DFT results

With RPBE, we obtain for Br at a vacancy trap site in cubic Ni (Fm-3m) (FM, Br coordinated by 12 Ni) a minimum Br-Ni distance of 2.59 angstrom and a distance from Br to the nearest ideal Ni lattice site (vacant) of 0.00 angstrom.

Calculations on a C atom (in C5H5Mg; bonded to H, 2 C and Mg; one of 5 alike) of the adsorbed product of the step N-H* + MgCp2 → N-Mg(C5H5)* + CpH on TiN(111), with a full layer of NH in the places of the next N (coverage 1.08 per nm²) with PBEsol ΔSCF on r2SCAN+rVV10 geometries (remark: its lab check passed, but had no case like this; an idealized termination; the product may have lower forms; the hole is probably overscreened in this small cell) yield a C 1s core-level binding energy relative to E_F (calibrated against one experimental peak) of 285.11 eV.